Calculated properties

formula & space group & case & functional & median MFP of heat-carrying phonons [nm] & v_median of heat-carrying phonons [km s⁻¹] & median heat-carrier lifetime [ps] \\
\hline
Zr3Cu & P4/mmm & at 300 K & DFT-r2SCAN & 4.9 & 2.4 & 2.1 \\
orthorhombic CsTbCdSe3 & Cmcm, #63 & at 300 K & r2SCAN+rVV10 & 13 & 1.4 & 9.9 \\
orthorhombic Mn3B4 & Immm, #71 & at 600 K & DFT-r2SCAN & 69 & 4.8 & 14 \\
orthorhombic Mg2AlO2(BO3) & Pbam, #55 & at 600 K & DFT-r2SCAN & 13 & 5.3 & 2.0 \\
orthorhombic NiNb2O6 & Pbcn, #60 & at 300 K & r2SCAN+U & 39 & 3.2 & 9.7 \\
monoclinic CaNb2O6 & C2/m, #12 & at 300 K & DFT-r2SCAN & 24 & 3.2 & 7.2 \\
orthorhombic Li2CdSnS4 & Pmn21, #31 & at 300 K & DFT-r2SCAN & 87 & 1.9 & 43 \\
orthorhombic CaCrB3O7 & Cmme, #67 & at 600 K & r2SCAN+U & 4.9 & 4.4 & 1.5 \\